- Rb3MgH5 (space group I4/mcm, No. 140): r²SCAN formation energy -0.3 eV per atom
- SrWS4 (space group I-42m, No. 121): r²SCAN+rVV10 formation energy -1.2 eV per atom